hydroxylated monoclinic HfO2(001), with 7.6 bridging OH per nm², N atom (bonded to 2 H and N, and to Hf of the surface; donating an H bond to O) of intact adsorbed N2H4, coverage 0.95 per nm²; HSE06 ΔSCF on r2SCAN+rVV10 geometries (remark: not checked against measurements); N 1s core-electron binding energy shift (ΔCEBE) relative to N bound to 2 H and N in an isolated N2H4 molecule: -0.15 eV
clean TiN(100) surface, N atom (in C10H24N3W; bonded to 2 C and W, and to Ti of the surface) of the adsorbed product of the step W(NtBu)2(NMe2)2 → W(NtBu)2(NMe2)* + NMe2*, coverage 0.86 per nm²; r2SCAN ΔSCF on r2SCAN+rVV10 geometries (remark: not checked against measurements; the product may have lower forms); core-level N 1s binding-energy shift (relative to N bonded to 2 C and W in gaseous W(NtBu)2(NMe2)2, after adding the adsorbate-free surface's work function): -1.40 eV; initial-state part of the N 1s shift (relative to N bonded to 2 C and W in gaseous W(NtBu)2(NMe2)2, after adding the adsorbate-free surface's work function): 0.50 eV; final-state (screening) part of the N 1s shift (relative to N bonded to 2 C and W in gaseous W(NtBu)2(NMe2)2, after adding the adsorbate-free surface's work function): -1.90 eV
bare (0001) β-Si3N4, N atom (in C6H18N3Ti; bonded to 2 C and Ti) of reacted Ti(NMe2)4 (split into C6H18N3Ti (on N and Si) and C2H6N (on Si)), coverage 0.67 per nm²; HSE06 ΔSCF on r2SCAN+rVV10 geometries (remark: not checked against measurements; the surface is metastable, as it has a lower form; other products may be lower); N 1s photoemission binding-energy shift ΔE_b from the N site bonded to 2 C and Ti in an isolated TDMAT molecule: 0.54 eV
α-cristobalite SiO2(101) with 4.9 single silanols per nm², N atom (in a molecule with no bond to the surface; bonded to H and 2 C; accepting an H bond from O, donating an H bond to O) of intact adsorbed HNEtMe, coverage 0.61 per nm²; PBEsol ΔSCF on r2SCAN+rVV10 geometries (remark: not checked against measurements; at best metastable, as a reacted form is lower); core-level N 1s binding-energy shift (relative to N bonded to H and 2 C in gaseous HNEtMe): 0.76 eV
hydroxyl-terminated beta-Ga2O3 (010) surface carrying 5.8 OH/nm² at terminal sites and 5.8 OH/nm² at bridging sites, N atom (in C8H26HfN4; bonded to 2 C and Hf; one of 2 alike) of reacted Hf(NMe2)4 (turned into C8H26HfN4 (with H2 from the slab, on O)), coverage 0.73 per nm²; PBEsol ΔSCF on r2SCAN+rVV10 geometries (remark: not checked against measurements; other products may be lower); N 1s BE shift from N attached to 2 C and one Hf in TDMAHf vapor: -0.14 eV
Si3N4 on the polar faces of GaN, N atom (bonded to 3 Si at 1.71 to 1.78 Å; 4.8 Å from the defect's centre; 5.3 Å into the amorphous Si3N4 from the interface at the N face (000-1) of GaN) at an N vacancy (charge 0; spin moment 1 μB; 5.1 Å into the amorphous Si3N4 from the interface at the Ga face (0001) of GaN) in a stack; PBEsol ΔSCF on HSE06 geometries (remark: atoms' shifts narrowly missed their lab check; one small model of the interface; the mean of any spin-split line; includes a wider rearrangement of the stack; atoms move off their sites; a lower structure may be missing; includes this model's interface dipole); ΔBE(N 1s) vs. the interior average of defect-free GaN: -0.18 eV
non-crystalline Al2O3 carrying 7.2 OH per nm² of surface, N atom (bonded to 2 C and W, and to Al of the surface) of intact adsorbed W(NtBu)2(NMe2)2, coverage 0.45 per nm²; PBEsol ΔSCF on r2SCAN+rVV10 geometries (remark: not checked against measurements; one small patch, and a learned potential made the glass; the surface is metastable, as it has a lower form; at best metastable, as a reacted form is lower); ΔE_B(N 1s) w.r.t. N bonded to 2 C and W in gas-phase W(NtBu)2(NMe2)2: 0.21 eV
SiO2/GaN stack with interfaces on the polar GaN faces, N atom (bonded to 1 Si at 1.76 Å and 3 Ga at 1.98 to 2.04 Å; bonded to the added Si; 1.4 Å into the GaN from the interface at the Ga face (0001) of GaN) at a Ga dangling bond (backed by three N) with Si in place of the Ga (charge +1; spin moment 1 μB; 0.9 Å into the GaN from the interface at the Ga face (0001) of GaN) in a stack; r2SCAN ΔSCF on HSE06 geometries (remark: atoms' shifts narrowly missed their lab check; one small model of the interface; the mean of any spin-split line); ΔBE(N 1s) vs. the interior average of defect-free GaN: 0.63 eV
Si3N4/Si(001), N atom (bonded to 1 H at 1.02 Å and 2 Si at 1.77 to 1.79 Å; bonded to the added H; 0.4 Å into the Si from the interface) at interstitial H (charge +1; 0.4 Å into the amorphous Si3N4 from the interface) in a stack; HSE06 ΔSCF (remark: atoms' shifts narrowly missed their lab check; one small model of the interface; a bond of the stack has broken); change in the same atom's N 1s binding energy on introducing the defect: 0.70 eV
OH-terminated m-ZrO2(-111) (4.5 bridging OH nm⁻²), N atom (bonded to 3 C, and to Zr of the surface) of intact adsorbed NEt3, coverage 0.75 per nm²; r2SCAN ΔSCF on r2SCAN+rVV10 geometries (remark: not checked against measurements); core-level N 1s binding-energy shift (relative to N bonded to 3 C in gaseous NEt3): -0.17 eV; initial-state part of the N 1s shift (relative to N bonded to 3 C in gaseous NEt3): 1.16 eV; final-state (screening) part of the N 1s shift (relative to N bonded to 3 C in gaseous NEt3): -1.33 eV
uncovered (111) face of platinum, N atom (bonded to 2 C and Si, and to Pt of the surface) of intact adsorbed SiMe3(NMe2), coverage 0.94 per nm²; r2SCAN ΔSCF on r2SCAN+rVV10 geometries (remark: not checked against measurements); core-level N 1s binding-energy shift (relative to N bonded to 2 C and Si in gaseous SiMe3(NMe2), after adding the adsorbate-free surface's work function): 0.92 eV; initial-state term of the nitrogen 1s core-level shift (CLS) after adding the adsorbate-free surface's work function, taking nitrogen bonded to 2 C and Si in an isolated (CH₃)₃SiN(CH₃)₂ molecule as zero: 3.85 eV; final-state contribution to the N 1s core-level shift relative to N bonded to 2 C and Si in gas-phase SiMe3(NMe2) (work function of the adsorbate-free surface added): -2.93 eV
Si(100)-(2×1) with one OH and one H coadsorbed on each dimer in a non-alternating arrangement along the row, N atom (bonded to 2 C and Ta; N-C 1.45 to 1.46 Å, N-Ta 1.98 Å) of intact adsorbed Ta(NMe2)5, coverage 0.85 per nm²; HSE06 ΔSCF on r2SCAN+rVV10 geometries (remark: not checked against measurements; the surface is metastable, as it has a lower form); nitrogen 1s core-level binding-energy shift relative to N bonded to 2 C and Ta in gaseous Ta[N(CH3)2]5, mean of 5 atoms of this kind: -0.21 eV
Si3N4/Al0.25Ga0.75N stack with interfaces on the polar Al0.25Ga0.75N faces, N atom (bonded to 2 Si at 1.72 to 1.76 Å and 1 Ga at 1.97 Å; 0.0 Å from the defect's centre; 1.3 Å into the amorphous Si3N4 from the interface at the metal face (0001) of Al0.25Ga0.75N) at an N dangling bond (backed by two Si and one Ga) (charge +1; 1.3 Å into the amorphous Si3N4 from the interface at the metal face (0001) of Al0.25Ga0.75N) in a stack; HSE06 ΔSCF (remark: atoms' shifts narrowly missed their lab check; one small model of the interface; includes a wider rearrangement of the stack); change in the same atom's N 1s binding energy on introducing the defect: -1.02 eV
bare cubic TaN(100), distorted, N atom (bonded to N, and to 2 Ta of the surface) of intact adsorbed N2, coverage 0.65 per nm²; r2SCAN ΔSCF on r2SCAN+rVV10 geometries (remark: not checked against measurements; the thin slab distorts; the surface is metastable, as it has a lower form; the slab is probably too thin, so it may be 0.4 eV off); N 1s XPS BE shift (ref. N bonded to N in N2 gas, adsorbate-free surface WF added): -7.81 eV; initial-state contribution to the N 1s core-level shift relative to N bonded to N in gas-phase N2 (work function of the adsorbate-free surface added): -1.08 eV; final-state part of ΔBE(N 1s) vs. N bonded to N in N2(g) (work function Φ of the adsorbate-free surface added): -6.73 eV
wurtzite GaN (P63mc), Ca on Ga's site next to interstitial Li, charge 0, atom: N with 1 Li at 1.85 Å, 3 Ga at 1.93 to 1.94 Å and 1 Ca at 2.23 Å, 1.9 Å from the defect; r2SCAN ΔSCF (remark: such values missed their lab check); N 1s XPS chemical shift relative to the defect-free host: -0.62 eV; initial-state N 1s binding-energy shift with respect to the pristine crystal: -0.78 eV; final-state contribution to the N 1s core-level shift relative to the perfect crystal: 0.16 eV
uncovered (110) face of molybdenum, N atom (bonded to 2 H and C, and to Mo of the surface; donating an H bond to O) of intact adsorbed (3-aminopropyl)triethoxysilane, coverage 0.65 per nm²; RPBE ΔSCF on r2SCAN+rVV10 geometries (remark: not checked against measurements); core-level N 1s binding-energy shift (relative to N bonded to 2 H and C in gaseous APTES, after adding the adsorbate-free surface's work function): 0.06 eV
SiO2 on Si3N4, N atom (bonded to 1 B at 1.49 Å and 2 Si at 1.77 Å; bonded to the added B; 5.2 Å into the amorphous Si3N4 from the interface) at a Si dangling bond (backed by three N) with B in place of the Si (charge -2; 6.6 Å into the amorphous Si3N4 from the interface) in a stack; r2SCAN ΔSCF on HSE06 geometries (remark: atoms' shifts narrowly missed their lab check; one small model of the interface; its carriers may lie in a trap of the stack's own); change in the same atom's N 1s binding energy on introducing the defect: -1.11 eV
Ge(100)-(2×1) with one OH and one H coadsorbed on each dimer in a non-alternating arrangement along the row, N atom (in C4H13N2Si; bonded to 2 C and Si) of the adsorbed product of the step O-H* + SiH(NMe2)3 → O-SiH(NMe2)2* + HNMe2, coverage 0.78 per nm²; HSE06 ΔSCF on r2SCAN+rVV10 geometries (remark: not checked against measurements; the product may have lower forms); ΔBE(N 1s) vs. N bonded to 2 C and Si in SiH(NMe2)3(g): -0.78 eV